Computed values

* hexagonal TcAlC2 (space group P6_3/mmc): HSE06 calculated minimum direct band gap 2.23 eV
* orthorhombic GeTcO4 (space group Pmn2_1): HSE06 calculated minimum direct band gap 2.66 eV, crystallographic density Dx 6.41 g cm⁻³, energy relative to the most stable decomposition products 24 meV/atom
* tetragonal K2Ba2OTe2 (space group I4/mmm): HSE06 calculated minimum direct band gap 3.30 eV, calculated E_gap with SO coupling 2.95 eV
* triclinic SrTaSO7 (space group P1): r2SCAN calculated minimum direct band gap 1.25 eV
* monoclinic Mg3BiAs2P (space group Cm): r²SCAN+rVV10 calculated minimum direct band gap 0.73 eV
* rhombohedral BiSc3O6 (space group R-3m): r²SCAN+rVV10 calculated minimum direct band gap 1.96 eV
* alpha-Co2P2O7 (space group P2_1/c): r²SCAN+U calculated minimum direct band gap 3.53 eV
* rhombohedral LiLuScTaO6 (space group R3): r2SCAN calculated minimum direct band gap 4.88 eV
* triclinic Ni6CoMn8O23F (space group P1): HSE06 calculated minimum direct band gap 2.39 eV, crystallographic density Dx 5.58 g cm⁻³, energy relative to the most stable decomposition products 28 meV/atom
* tetragonal VBO4 (space group I-4): HSE06 calculated minimum direct band gap 4.63 eV, crystallographic density Dx 2.38 g cm⁻³, energy relative to the most stable decomposition products -8 meV/atom
* monoclinic CuAlTeS (space group Cc): HSE06 calculated minimum direct band gap 2.49 eV, calculated E_gap with SO coupling 2.43 eV
* ZnFeInO4 (space group C2/m): r²SCAN+U calculated minimum direct band gap 2.34 eV
* Cs2SbH (space group I4mm): HSE06 calculated minimum direct band gap 2.02 eV
* monoclinic AuInHfO5 (space group C2/c): r2SCAN calculated minimum direct band gap 2.28 eV
* tetragonal K2TbNb5O15 (space group P4/mbm): HSE06 (remark: 4f levels left out) calculated minimum direct band gap 3.71 eV
* triclinic Cu7O4(AsO4)2 (space group P-1): HSE06 calculated minimum direct band gap 2.39 eV
* orthorhombic Be2(BO3)(NO3) (space group Ama2): r²SCAN+rVV10 calculated minimum direct band gap 4.30 eV
* trigonal Ge3N4 (space group P-3m1): HSE06 calculated minimum direct band gap 3.69 eV
* monoclinic ZnWO3 (space group C2/m): r²SCAN+U calculated minimum direct band gap 1.64 eV
* trigonal K3Mg3Co5Ir4O24 (space group P312): HSE06 calculated minimum direct band gap 1.25 eV
* cubic NiS (space group Fm-3m): HSE06 calculated minimum direct band gap 2.62 eV
* triclinic Rh(BF4)F2 (space group P-1): r²SCAN+rVV10 calculated minimum direct band gap 1.64 eV
* cubic Zn2W3O8 (space group P2_13): r²SCANh calculated minimum direct band gap 2.25 eV, crystallographic density Dx 8.90 g cm⁻³, energy relative to the most stable decomposition products 75 meV/atom
* orthorhombic Tl2TiO5 (space group Pnma): HSE06 calculated minimum direct band gap 1.92 eV, calculated E_gap with SO coupling 1.91 eV, crystallographic density Dx 8.77 g cm⁻³, energy relative to the most stable decomposition products -1 meV/atom